Calculated properties

Calculations on MnRhO2(SeO3) [Pc] with r2SCAN+U+rVV10 (remark: the magnetic order is undecided) yield a site magnetic moment (max.) of 4.18 μB, a μ_0M_s of 0.20 T, an abs(P(EF)) of 79 % and an energy gain of the FM state over the most stable alternative spin configuration of -10 meV per magnetic atom.
With r²SCAN, we obtain for Mn4Zn4Ga [I4/mmm] a site magnetic moment (max.) of 3.84 μB, a μ_0M_s of 0.00 T, an abs(P(EF)) of 0.00 % and an energy gain of the FM state over the most stable alternative spin configuration of -14 meV per magnetic atom.